Simulation summary

## (10-10)-oriented W2Co3Ni3 surface in R32, film thickness 5.8 Å
HSE06 results
net magnetic moment μ: 0.81 Bohr magnetons per atom

## HfFeGe in P4/nmm, (100) surface, 9.6 Å film
r2SCAN results
net magnetic moment μ: 0.72 Bohr magnetons per atom

## (10-10)-oriented MgFe2 surface in P6_3/mmc, film thickness 8.3 Å
WC results
net magnetic moment μ: 1.62 Bohr magnetons per atom

## (10-10)-oriented VFeSb surface in P6_3/mmc, film thickness 11.3 Å
r2SCAN results
net magnetic moment μ: 1.00 Bohr magnetons per atom

## (001)-oriented lacunar spinel V4GeSe8 surface, film thickness 15.1 Å
r2SCAN results
net magnetic moment μ: 0.33 Bohr magnetons per atom

## NdCoSi3 in I4mm, (100) surface, 8.1 Å film
PBEsol results
net magnetic moment μ: 0.62 Bohr magnetons per atom

## Sc4TiIn5 in P4/mmm
HSE06 results
net magnetic moment μ: 0.34 Bohr magnetons per atom

## GdCu2Ge2 in I4/mmm
r²SCAN+SOC results
net magnetic moment μ: 1.41 Bohr magnetons per atom

## MnS2 in P6_3mc, nanosheet, number of layers: 2
MS1 results
net magnetic moment μ: 1.00 Bohr magnetons per atom

## Co3PtNi2, (001) film, about 10 Å thick
r2SCAN results
net magnetic moment μ: 1.27 Bohr magnetons per atom

## MnFeAl2, thin film exposing the (110) face, ~8 Å thick
PBEsol results
net magnetic moment μ: 0.91 Bohr magnetons per atom

## Ir5Co4 in I4/mmm
HSE06 results
remark: not the ground state; doubtful: the cells may be in different spin or electronic states, so their differences needn't come from the stated change
net magnetic moment μ: 1.27 Bohr magnetons per atom

## Hf3Ti2In, (010) film, about 13 Å thick ({110} on the underlying tetragonal axes), with Mn for the outermost Ti
r2SCAN results
net magnetic moment μ: 0.50 Bohr magnetons per atom

## Fe2PtPdNi2 in P4/mmm, (110) surface, 5.6 Å film
r²SCAN+rVV10 results
net magnetic moment μ: 1.48 Bohr magnetons per atom

## Fr2Ni3S4 in Fmmm, (110) surface, 7.6 Å film
HSE06 results
net magnetic moment μ: 0.15 Bohr magnetons per atom

## (100)-oriented CeAu4Zn2 surface in I4/mmm, film thickness 3.5 Å
HSE06 results
net magnetic moment μ: 0.16 Bohr magnetons per atom

## BaAg2VSe2S2 in C2
mBEEF results
net magnetic moment μ: 0.13 Bohr magnetons per atom

## CrSeI in Pmmn
HSE06 results
net magnetic moment μ: 1.00 Bohr magnetons per atom

## (010)-oriented Co6Ga5Ge surface in Cmmm, film thickness 18.1 Å
PBEsol results
net magnetic moment μ: 0.06 Bohr magnetons per atom

## RhCo4Al5 in P4/mmm, (101) surface, 11.2 Å film
r2SCAN results
net magnetic moment μ: 0.25 Bohr magnetons per atom

## RuIr2Co2 in P-3m1
LDA results
net magnetic moment μ: 0.61 Bohr magnetons per atom

## (11-20)-oriented Co3Ni surface in R-3m, film thickness 7.3 Å
HSE06 results
net magnetic moment μ: 1.67 Bohr magnetons per atom

## RuCoNi in C2/m
HSE06 results
net magnetic moment μ: 1.52 Bohr magnetons per atom

## Sc2TiZn6 in P6/mmm, (10-10) surface, 12.8 Å film
r2SCAN results
net magnetic moment μ: 0.23 Bohr magnetons per atom

## Ti3Pd2PtIn3 in P-62m
HSE06 results
net magnetic moment μ: 0.29 Bohr magnetons per atom

## (11-20)-oriented GdAl2Si2 surface in P-3m1, film thickness 4.2 Å
r2SCAN results
net magnetic moment μ: 1.43 Bohr magnetons per atom

## (001)-oriented Cs2MnSnTe4 surface in Fddd, film thickness 6.3 Å
HSE06 results
net magnetic moment μ: 0.62 Bohr magnetons per atom

## (100)-oriented Zr3Cr2N5 surface in C2/m, film thickness 17.5 Å
HSE12s results
net magnetic moment μ: 0.56 Bohr magnetons per atom

## Fe2NiPt4In in Fmmm
PBEsol results
net magnetic moment μ: 0.94 Bohr magnetons per atom

## GdVO4, thin film exposing the (100) face, ~7 Å thick, outermost O replaced by S
EV93 results
net magnetic moment μ: 1.17 Bohr magnetons per atom

## (110)-oriented PdCrO4 surface in I4_1md, film thickness 8.9 Å
HSE06 results
net magnetic moment μ: 0.17 Bohr magnetons per atom

## Co3AuSn2, (10-10) film, about 11 Å thick (on the ordered crystal's own axes)
vdW-DF-cx results
net magnetic moment μ: 0.40 Bohr magnetons per atom